DFT results

1. amorphous WO3 with 4.1 OH per nm² (a model of tungsten's native oxide), tetrakis(ethylmethylamido)hafnium adsorbed, 1.46 nm² cell: r²SCAN+rVV10 (remark: one patch of a glass that a learned potential made) dipole moment change per cell upon adsorption (positive end outward = positive) 0.68 e Å, shift in the adsorption energy due to zero-point vibrations 0.13 eV, molar entropy of adsorption (harmonic) at 250 °C and 1 bar -270 J/(mol K)
2. a-Al₂O₃ slab with 7.2 surface OH per nm², pentakis(dimethylamido)tantalum adsorbed, 1.11 nm² supercell: r²SCAN+rVV10 (remark: crowded by its periodic images; includes a rearrangement of the surface; one patch of a glass that a learned potential made; the slab has a lower form) dipole moment change per cell upon adsorption (positive end outward = positive) 0.28 e Å, shift in the adsorption energy due to zero-point vibrations 0.15 eV, molar entropy of adsorption (harmonic) at 250 °C and 1 bar -275 J/(mol K)
3. Cu2O(100) with 5.6 bridging OH per nm² (a model of copper's native oxide), H2 adsorbed on a full inhibitor layer of acetylacetone (enol) (bound by Hacac + OH* → C5H7O2* + H2O; 2.8 per nm²), 1.43 nm² cell: r²SCAN+rVV10 dipole moment change per cell upon adsorption (positive end outward = positive) 0.00 e Å, shift in the adsorption energy due to zero-point vibrations 0.04 eV, molar entropy of adsorption (harmonic) at 250 °C and 1 bar -61 J/(mol K)
4. bare NiSi(010) surface, indexed in Pnma with b as the shortest axis, RuO4 adsorbed, 1.13 nm² supercell: r²SCAN+rVV10 (remark: the adsorbed molecule has a nearly broken bond; the slab has a lower form) dipole moment change per cell upon adsorption (positive end outward = positive) -0.53 e Å, work function change upon adsorption 0.85 eV, shift in the adsorption energy due to zero-point vibrations 0.05 eV, molar entropy of adsorption (harmonic) at 250 °C and 1 bar -185 J/(mol K)
5. methylated a-SiO₂ representing SiOCH, with surface densities of 2.8 nm⁻² for Si-CH₃ and 1.4 nm⁻² for OH, RuO4 adsorbed, 1.45 nm² supercell: r²SCAN+rVV10 (remark: a lower, reacted state exists; one patch of a glass that a learned potential made; the slab may have a lower form) dipole moment change per cell upon adsorption (positive end outward = positive) -0.09 e Å, shift in the adsorption energy due to zero-point vibrations 0.02 eV, molar entropy of adsorption (harmonic) at 250 °C and 1 bar -142 J/(mol K)
6. TiN(100) (clean surface), H2O adsorbed on a full inhibitor layer of ethanol (bound by EtOH → C2H5O* + ½ H2; 6.7 per nm²), 1.78 nm² supercell: r²SCAN+rVV10 (remark: the reference surface relaxed to a lower form) dipole moment change per cell upon adsorption (positive end outward = positive) 0.00 e Å, work function change upon adsorption -0.01 eV, shift in the adsorption energy due to zero-point vibrations 0.12 eV, molar entropy of adsorption (harmonic) at 250 °C and 1 bar -165 J/(mol K)
7. a-Ta₂O₅ slab with 4.7 surface OH per nm², bis(ethylbenzene)molybdenum adsorbed, 1.27 nm² supercell: r²SCAN+rVV10 (remark: crowded by its periodic images; one patch of a glass that a learned potential made; the slab has a lower form) dipole moment change per cell upon adsorption (positive end outward = positive) 0.15 e Å, shift in the adsorption energy due to zero-point vibrations 0.06 eV, molar entropy of adsorption (harmonic) at 250 °C and 1 bar -202 J/(mol K)
8. bare Ru(0001), TaCl5 adsorbed, 1.01 nm² cell: r²SCAN+rVV10 dipole moment change per cell upon adsorption (positive end outward = positive) -0.21 e Å, work function change upon adsorption 0.31 eV, shift in the adsorption energy due to zero-point vibrations 0.01 eV, molar entropy of adsorption (harmonic) at 250 °C and 1 bar -188 J/(mol K)
9. W (110), bare, H2O adsorbed on a full inhibitor layer of acetylacetone (enol) (bound by Hacac → C5H7O2* + ½ H2; 2.7 per nm²), 1.48 nm² supercell: r²SCAN+rVV10 dipole moment change per cell upon adsorption (positive end outward = positive) 0.05 e Å, work function change upon adsorption -0.05 eV, shift in the adsorption energy due to zero-point vibrations 0.11 eV, molar entropy of adsorption (harmonic) at 250 °C and 1 bar -159 J/(mol K)
10. Cu (111), bare, bis(hexafluoroacetylacetonato)copper adsorbed, 1.48 nm² supercell: r²SCAN+rVV10 (remark: a lower, reacted state exists; the adsorbed molecule has a nearly broken bond) dipole moment change per cell upon adsorption (positive end outward = positive) -0.21 e Å, work function change upon adsorption 0.25 eV, shift in the adsorption energy due to zero-point vibrations -0.10 eV, molar entropy of adsorption (harmonic) at 250 °C and 1 bar -168 J/(mol K)
11. amorphous Si3N4 with 4.3 NH2 and 4.3 NH per nm², bis(cyclopentadienyl)ruthenium adsorbed, 1.16 nm² cell: r²SCAN+rVV10 (remark: one patch of a glass that a learned potential made; the slab has a lower form) dipole moment change per cell upon adsorption (positive end outward = positive) 0.09 e Å, shift in the adsorption energy due to zero-point vibrations 0.03 eV, molar entropy of adsorption (harmonic) at 250 °C and 1 bar -164 J/(mol K)
12. Mo (110), bare, methanethiol adsorbed, 1.12 nm² supercell: r²SCAN+rVV10 dipole moment change per cell upon adsorption (positive end outward = positive) 0.50 e Å, work function change upon adsorption -0.83 eV, shift in the adsorption energy due to zero-point vibrations 0.05 eV, molar entropy of adsorption (harmonic) at 250 °C and 1 bar -170 J/(mol K)
13. amorphous TiO₂ surface with OH groups at a density of 4.1 nm⁻², following the adsorption step Ru(DMBD)(CO)₃ → Ru(DMBD)(CO)₂* + CO, H2 adsorbed, 1.46 nm² supercell: r²SCAN+rVV10 (remark: one patch of a glass that a learned potential made) dipole moment change per cell upon adsorption (positive end outward = positive) 0.13 e Å, shift in the adsorption energy due to zero-point vibrations 0.08 eV, molar entropy of adsorption (harmonic) at 250 °C and 1 bar -87 J/(mol K)
14. hydroxylated monoclinic ZrO2(-111), with 4.5 bridging OH per nm², carrying the product of O-H* + Ru(EtCp)2 → O-Ru(EtCp)* + EtCpH, H2 adsorbed, 1.33 nm² supercell: r²SCAN+rVV10 (remark: the precursor's own reaction is doubtful) dipole moment change per cell upon adsorption (positive end outward = positive) 0.11 e Å, shift in the adsorption energy due to zero-point vibrations 0.16 eV, molar entropy of adsorption (harmonic) at 250 °C and 1 bar -122 J/(mol K)
15. a-HfO₂ slab with 6.7 surface OH per nm², (1,3-cyclohexadiene)(p-cymene)ruthenium adsorbed, 1.19 nm² supercell: r²SCAN+rVV10 (remark: one patch of a glass that a learned potential made) dipole moment change per cell upon adsorption (positive end outward = positive) 0.06 e Å, shift in the adsorption energy due to zero-point vibrations 0.02 eV, molar entropy of adsorption (harmonic) at 250 °C and 1 bar -205 J/(mol K)
16. hydroxylated (0001) surface of hexagonal La₂O₃ with 10.0 OH groups per nm², (dimethylamino)trimethylsilane adsorbed, 1.20 nm² supercell: r²SCAN+rVV10 (remark: the slab has a lower form; the surface has many forms, and lower ones may exist) dipole moment change per cell upon adsorption (positive end outward = positive) 0.13 e Å, shift in the adsorption energy due to zero-point vibrations 0.05 eV, molar entropy of adsorption (harmonic) at 250 °C and 1 bar -190 J/(mol K)
17. bare WC(0001), ending in W, bis(ethylcyclopentadienyl)ruthenium adsorbed, 0.88 nm² supercell: r²SCAN+rVV10 (remark: crowded by its periodic images; the adsorbed molecule has a nearly broken bond) dipole moment change per cell upon adsorption (positive end outward = positive) 0.89 e Å, work function change upon adsorption -1.84 eV, shift in the adsorption energy due to zero-point vibrations -0.28 eV, molar entropy of adsorption (harmonic) at 250 °C and 1 bar -210 J/(mol K)
18. amorphous MoO3 with 4.1 OH per nm² (a model of molybdenum's native oxide), H2 adsorbed, 1.46 nm² cell: r²SCAN+rVV10 (remark: one patch of a glass that a learned potential made) dipole moment change per cell upon adsorption (positive end outward = positive) 0.00 e Å, shift in the adsorption energy due to zero-point vibrations 0.07 eV, molar entropy of adsorption (harmonic) at 250 °C and 1 bar -83 J/(mol K)